DFT results

At the rev-vdW-DF2//r²SCAN+rVV10 level, the reaction MoOCl4 → MoOCl4* (with its Mo=O added across a bond of the surface's Si, which opens) on α-cristobalite SiO2(101) with 4.9 Cl per nm² (1.63 nm² cell) (remark: not checked against measurements) shows a reaction energy from the separated reactants to the adsorbed products of 1.63 eV.
At the transition-state theory on optB88-vdW//r²SCAN+rVV10 level, bis(cyclopentadienyl)dihydridomolybdenum adsorbed on a full inhibitor layer of butanethiol (bound by BuSH → C4H9S* + ½ H2; 6.1 per nm²), less one molecule per cell, on clean (110) surface of tungsten (surface cell area 1.48 nm²) (remark: not checked against measurements; the reference layer relaxed to a lower form; with estimated vibrations) shows a molecular desorption activation energy from the local Arrhenius slope at 250 °C of 0.61 eV, a decadic logarithm of the molecular desorption rate constant in s⁻¹ at 150 °C of 9.7, a decadic logarithm of the molecular desorption rate constant in s⁻¹ at 250 °C of 11.2 and a decadic logarithm of the molecular desorption rate constant in s⁻¹ at 350 °C of 12.1.
At the transition-state theory on r²SCAN+rVV10 level, the reaction AlHMe2 → C2H6Al* + H* (by C-H scission, on the surface's metal atoms; AlHMe2 = hydridodimethylaluminium) at a full inhibitor layer of aniline (bound by aniline → C6H6N* + ½ H2; 4.5 per nm²) on clean TiN(100) surface (cell footprint 1.78 nm², gas pressure set to 10 Pa) (remark: not checked against measurements; an unconfirmed saddle; with estimated vibrations) shows a log10 of the first-order pre-exponential factor for reaction of the adsorbed species in s⁻¹ at 250 °C of 13.2 and a log10(k/s⁻¹) from the adsorbed state at 250 °C of -9.3.
According to transition-state theory on rev-vdW-DF2//r²SCAN+rVV10, diethylzinc adsorbed on a full inhibitor layer of (dimethylamino)trimethylsilane (bound by SiMe3(NMe2) + H* → SiC3H9* + C2H7N; 2.5 per nm²) on amorphous HfO2 with 6.7 OH per 100 Å² of surface (cell footprint 1.19 nm², gas pressure set to 10 Pa) (remark: not checked against measurements; one patch of a glass that a learned potential made; with estimated vibrations) has a log10 of the equilibrium site occupancy (fraction of sites) by the intact molecule at 250 °C, neglecting reactions of -9.3.
At the transition-state theory on optB88-vdW//r²SCAN+rVV10 level, the reaction Hf(NMe2)4 → Hf(NMe2)3* + NMe2* (Hf(NMe2)4 = tetrakis(dimethylamido)hafnium) at a full inhibitor layer of octylphosphonic acid (bound by OctPO3H2 → PC8H18O3* + ½ H2; 5.7 per nm²) on bare Ru(0001) (1.57 nm² cell, gas at 10 Pa) (remark: not checked against measurements; a structure isn't fully relaxed; a surface atom is drawn up, over an unknown barrier; from a constrained structure, not a true saddle; the final products' energy is unknown; with estimated vibrations) shows a lg(r_net / s⁻¹) per site, competing pathways excluded, T = 150 °C of -79.9, a lg(r_net / s⁻¹) per site, competing pathways excluded, T = 250 °C of -65.9 and a lg(r_net / s⁻¹) per site, competing pathways excluded, T = 350 °C of -56.4.
At the transition-state theory on optB88-vdW//r²SCAN+rVV10 level, the reaction [C12H28NSi]* + HfCp(NMe2)3 → NMe2* + [C12H28NSi]Hf(C5H5)(NMe2)2* (HfCp(NMe2)3 = (cyclopentadienyl)tris(dimethylamido)hafnium) at a full inhibitor layer of (dimethylamino)dimethyl(octyl)silane (bound by SiMe2(nOct)(NMe2) → SiC12H28N* + ½ H2; 1.3 per nm²) on bare Cu(111) (1.48 nm² cell, gas at 10 Pa) (remark: not checked against measurements; the product can fall back, so it assumes a further step that takes 1 s; with estimated vibrations) shows a lg(r_net / s⁻¹) per site, competing pathways excluded, T = 150 °C of -20.4, a lg(r_net / s⁻¹) per site, competing pathways excluded, T = 250 °C of -18.7 and a lg(r_net / s⁻¹) per site, competing pathways excluded, T = 350 °C of -18.2.